compound; symmetry; method; calculated band gap [eV]
AuCeRbS3; Cmcm, No. 63; DFT-HSE06; 1.8